DFT results

We ran DFT-LDA on wz-AlN:Li,Si with 8.33% Li and 16.7% Si as percentages of all cation sites (cell and ions relaxed to zero stress, single Al36Si8Li4N48 SQS cell) and found that its ε_11^S (static, ⊥ c) is 8.47 and its ε_zz (static, z ∥ c) at constant strain is 9.57. We ran r2SCAN+rVV10 on wz-GaN:Zn,Ti with 12.5% Zn and 12.5% Ti as percentages of all cation sites (cell and ions relaxed to zero stress, single Ga36Zn6Ti6N48 SQS cell) (remark: not checked against measurements) and found that its ε_11^S (static, ⊥ c) is 10.93 and its ε_zz (static, z ∥ c) at constant strain is 12.86. When wurtzite AlN with Zn on 16.7% of the cation sites and Zr on 16.7% of the cation sites ((0001) film at +1% biaxial strain, one quasi-random Al32Zn8Zr8N48 cell) is calculated with DFT-LDA (remark: not checked against measurements), the ε_11^S (static, ⊥ c) is 10.59 and the ε_zz (static, z ∥ c) at constant strain is 15.21. We ran r²SCAN on wz-AlN:Ca,Zr with 8.33% Ca and 8.33% Zr as percentages of all cation sites ((0001) film, in-plane biaxial strain +3%, a single quasi-random Al40Ca4Zr4N48 configuration) (remark: not checked against measurements) and found that its ε_11^S (static, ⊥ c) is 9.66 and its ε_zz (static, z ∥ c) at constant strain is 12.36. When wz-GaN:Be,Ti with 4.17% Be and 4.17% Ti as percentages of all cation sites (cell and ions relaxed to zero stress, single Ga44Be2Ti2N48 SQS cell) is calculated with GGA-PBEsol (remark: not checked against measurements), the ε_11^S (static, ⊥ c) is 10.52 and the ε_zz (static, z ∥ c) at constant strain is 11.84. We ran r²SCAN on wz-GaN:Zn,Ti with 16.7% Zn and 16.7% Ti as percentages of all cation sites ((0001) film, in-plane biaxial strain +2%, a single quasi-random Ga32Zn8Ti8N48 configuration) (remark: not checked against measurements) and found that its ε_11^S (static, ⊥ c) is 12.14 and its ε_zz (static, z ∥ c) at constant strain is 14.04. When wz-AlN:Mg,Hf with 8.33% Mg and 8.33% Hf as percentages of all cation sites ((0001) film, in-plane biaxial strain -3%, a single quasi-random Al40Mg4Hf4N48 configuration) is calculated with r²SCAN (remark: not checked against measurements), the ε_11^S (static, ⊥ c) is 8.01 and the ε_zz (static, z ∥ c) at constant strain is 9.99. When Be-substituted wurtzite ZnO (25% cation-site substitution) ((0001) film, in-plane biaxial strain -2%, a single quasi-random Zn36Be12O48 configuration) is calculated with DFT-LDA (remark: not checked against measurements), the ε_11^S (static, ⊥ c) is 8.34 and the ε_zz (static, z ∥ c) at constant strain is 9.40. We ran r²SCAN on Lu-substituted wurtzite GaN (8.33% cation-site substitution) ((0001) film, in-plane biaxial strain +1%, a single quasi-random Ga44Lu4N48 configuration) (remark: not checked against measurements) and found that its ε_11^S (static, ⊥ c) is 10.19 and its ε_zz (static, z ∥ c) at constant strain is 11.44. When wz-AlN:Zn,Hf with 16.7% Zn and 16.7% Hf as percentages of all cation sites ((0001) film, in-plane biaxial strain -1%, a single quasi-random Al32Zn8Hf8N48 configuration) is calculated with r2SCAN+rVV10 (remark: not checked against measurements), the ε_11^S (static, ⊥ c) is 9.36 and the ε_zz (static, z ∥ c) at constant strain is 12.44. When wz-GaN:Ca,Si with 16.7% Ca and 16.7% Si as percentages of all cation sites ((0001) film, in-plane biaxial strain +2%, a single quasi-random Ga32Ca8Si8N48 configuration) is calculated with r2SCAN+rVV10 (remark: not checked against measurements), the ε_11^S (static, ⊥ c) is 11.56 and the ε_zz (static, z ∥ c) at constant strain is 11.85. We ran r2SCAN+rVV10 on B-substituted wurtzite Ga0.75Sc0.25N (4.17% cation-site substitution) (cell and ions relaxed to zero stress, single Ga34Sc12B2N48 SQS cell) (remark: not checked against measurements) and found that its ε_11^S (static, ⊥ c) is 10.63 and its ε_zz (static, z ∥ c) at constant strain is 13.09. We ran GGA-PBEsol on wz-GaN:Ca,Si with 25% Ca and 25% Si as percentages of all cation sites (cell and ions relaxed to zero stress, single Ga24Ca12Si12N48 SQS cell) (remark: not checked against measurements) and found that its ε_11^S (static, ⊥ c) is 11.86 and its ε_zz (static, z ∥ c) at constant strain is 12.62. When Sc-substituted wurtzite GaN (33.3% cation-site substitution) ((0001) film, in-plane biaxial strain +3%, a single quasi-random Ga32Sc16N48 configuration) is calculated with DFT-LDA (remark: not checked against measurements), the ε_11^S (static, ⊥ c) is 11.72 and the ε_zz (static, z ∥ c) at constant strain is 16.69. When wurtzite AlN with La on 16.7% of the cation sites ((0001) film at -3% biaxial strain, one quasi-random Al40La8N48 cell) is calculated with DFT-LDA (remark: not checked against measurements), the ε_11^S (static, ⊥ c) is 11.58 and the ε_zz (static, z ∥ c) at constant strain is 13.67. We ran GGA-PBEsol on wurtzite-type ZnO containing Hf at 2.08% of cation sites and charge-balancing cation vacancies at 2.08% of cation sites (cell and ions relaxed to zero stress, single Zn46HfO48 SQS cell) (remark: not checked against measurements; the gap is narrow, which makes responses unsure) and found that its ε_11^S (static, ⊥ c) is 10.10 and its ε_zz (static, z ∥ c) at constant strain is 11.45. We ran DFT-LDA on vacancy-compensated Be-doped wurtzite Al0.67Sc0.33N (Be on 12.5% of cation sites, vacancies on 4.17% of N sites) (cell and ions relaxed to zero stress, single Al26Sc16Be6N46 SQS cell) and found that its ε_11^S (static, ⊥ c) is 10.24 and its ε_zz (static, z ∥ c) at constant strain is 16.43. We ran r²SCAN on Sb-substituted wurtzite AlN (33.3% cation-site substitution) (cell and ions relaxed to zero stress, single Al32Sb16N48 SQS cell) (remark: the gap is narrow, which makes responses unsure; linear only in small fields) and found that its ε_11^S (static, ⊥ c) is 24.65 and its ε_zz (static, z ∥ c) at constant strain is 27.95. When wz-AlN:Ca,Ta with 33.3% Ca and 16.7% Ta as percentages of all cation sites (cell and ions relaxed to zero stress, single Al24Ca16Ta8N48 SQS cell) is calculated with HSE, the ε_11^S (static, ⊥ c) is 12.12 and the ε_zz (static, z ∥ c) at constant strain is 13.00. When wz-AlN:Mg,Zr with 12.5% Mg and 12.5% Zr as percentages of all cation sites (cell and ions relaxed to zero stress, single Al36Mg6Zr6N48 SQS cell) is calculated with GGA-PBEsol, the ε_11^S (static, ⊥ c) is 9.58 and the ε_zz (static, z ∥ c) at constant strain is 13.79. We ran GGA-PBEsol on wurtzite Zn0.67Mg0.33O with La on 12.5% of the cation sites and compensating vacancies on 6.25% of the cation sites (stress-free, one quasi-random Zn23Mg16La6O48 cell) (remark: not checked against measurements) and found that its ε_11^S (static, ⊥ c) is 10.66 and its ε_zz (static, z ∥ c) at constant strain is 12.91. When Gd-substituted wurtzite AlN (8.33% cation-site substitution) ((0001) film, in-plane biaxial strain +1%, a single quasi-random Al44Gd4N48 configuration) is calculated with GGA-PBEsol (remark: not checked against measurements), the ε_11^S (static, ⊥ c) is 9.26 and the ε_zz (static, z ∥ c) at constant strain is 11.30. When w-Al0.75Sc0.25N:(Ti,C) with Ti substituting 8.33% of cations and C substituting 8.33% of anions (cell and ions relaxed to zero stress, single Al32Sc12Ti4C4N44 SQS cell) is calculated with r²SCAN, the ε_11^S (static, ⊥ c) is 10.14 and the ε_zz (static, z ∥ c) at constant strain is 14.62. When wurtzite GaN with B on 16.7% of the cation sites ((0001) film at 0% biaxial strain, one quasi-random Ga40B8N48 cell) is calculated with r2SCAN+rVV10 (remark: not checked against measurements), the ε_11^S (static, ⊥ c) is 9.95 and the ε_zz (static, z ∥ c) at constant strain is 11.84. When vacancy-compensated Be-doped wurtzite GaN (Be on 18.8% of cation sites, vacancies on 6.25% of N sites) (cell and ions relaxed to zero stress, single Ga39Be9N45 SQS cell) is calculated with HSE (remark: not checked against measurements), the ε_11^S (static, ⊥ c) is 8.80 and the ε_zz (static, z ∥ c) at constant strain is 10.11. When wurtzite AlN with Dy on 33.3% of the cation sites (stress-free, one quasi-random Al32Dy16N48 cell) is calculated with r²SCAN, the ε_11^S (static, ⊥ c) is 10.29 and the ε_zz (static, z ∥ c) at constant strain is 13.33. We ran r²SCAN on wurtzite Zn0.67Mg0.33O with Hf on 2.08% of the cation sites and compensating vacancies on 2.08% of the cation sites (stress-free, one quasi-random Zn30Mg16HfO48 cell) (remark: not checked against measurements) and found that its ε_11^S (static, ⊥ c) is 7.42 and its ε_zz (static, z ∥ c) at constant strain is 9.62. We ran GGA-PBEsol on wurtzite GaN with In on 33.3% of the cation sites ((0001) film at -1% biaxial strain, one quasi-random Ga32In16N48 cell) (remark: not checked against measurements) and found that its ε_11^S (static, ⊥ c) is 11.25 and its ε_zz (static, z ∥ c) at constant strain is 12.59. When La-substituted wurtzite GaN (16.7% cation-site substitution) ((0001) film, in-plane biaxial strain -1%, a single quasi-random Ga40La8N48 configuration) is calculated with r2SCAN+rVV10 (remark: not checked against measurements), the ε_11^S (static, ⊥ c) is 12.52 and the ε_zz (static, z ∥ c) at constant strain is 14.27. When wurtzite-type Al0.67Sc0.33N containing Hf at 12.5% of cation sites and charge-balancing cation vacancies at 4.17% of cation sites (cell and ions relaxed to zero stress, single Al24Sc16Hf6N48 SQS cell) is calculated with DFT-LDA, the ε_11^S (static, ⊥ c) is 10.70 and the ε_zz (static, z ∥ c) at constant strain is 22.88. When w-AlN:(Zn,O) with Zn substituting 2.08% of cations and O substituting 2.08% of anions (cell and ions relaxed to zero stress, single Al47ZnN47O SQS cell) is calculated with r²SCAN, the ε_11^S (static, ⊥ c) is 7.81 and the ε_zz (static, z ∥ c) at constant strain is 9.19. When wurtzite GaN with Ca on 12.5% of the cation sites and Si on 12.5% of the cation sites (stress-free, one quasi-random Ga36Ca6Si6N48 cell) is calculated with r2SCAN+rVV10 (remark: not checked against measurements), the ε_11^S (static, ⊥ c) is 10.45 and the ε_zz (static, z ∥ c) at constant strain is 11.09.